CdZn2Se2Te in Cm, No. 8 by r2SCAN+D4 → theoretical widest gap near the Fermi level 1.326 eV, theoretical gap between filled and empty levels 1.326 eV
Ta-W-Mn compound Ta2WMn in Pmma, No. 51 by HSE06 hybrid DFT → volume 15.5 Å³/atom
InGaSb2 (indium gallium antimonide) in R3m, No. 160 by r2SCAN meta-GGA → density of states within about 0.4 eV of the Fermi level 0.045 states/eV per atom
LaIrGe (lanthanum iridium germanide) in P63/mmc, No. 194, (11-20) facet, 6.4 Å film by HISS → work function 3.48 eV
TaNb3Se8 in P-3m1 by HSE12s → density of states within about 0.4 eV of the Fermi level 0.462 states/eV per atom
SnAt2, sheet by r2SCAN meta-GGA → electron affinity 3.83 eV
cuprite (Cu2O), substitutional Rh on the Cu site, 1 in 16 by DFT-LDA → theoretical gap between filled and empty levels 0.000 eV
MgZnV2O6 (magnesium zinc vanadium oxide) in Amm2, No. 38 by r2SCAN meta-GGA → largest spin moment on one atom 1.035 μB, energy of mixing from MgVO3 and ZnVO3 in the Cmcm structure -0.435 meV/atom
Ti-Ta-Mo compound TiTaMo3 in Fmm2, No. 42 by HSE06 hybrid DFT → density of states within about 0.2 eV of the Fermi level 0.733 states/eV per atom
Bi3Se4 (bismuth selenide) in R-3m, No. 166, substitutional P on the Se site (6-fold site), 1 in 16 by r2SCAN+SOC (remark: doubtful: it includes the strain energy of another functional's geometry) → substitution energy 0.78 eV
AlNbCN in P3m1, No. 156, substitutional Mo on the Nb site (next to 1 C and 4 N), 1 in 12 by r2SCAN meta-GGA → density of states within about 0.4 eV of the Fermi level 0.163 states/eV per atom
Ti4Al in Imma, (100) surface, 6.6 Å film by HSE06 hybrid DFT (remark: doubtful: it includes the strain energy of another functional's geometry) → surface energy 2.12 J/m2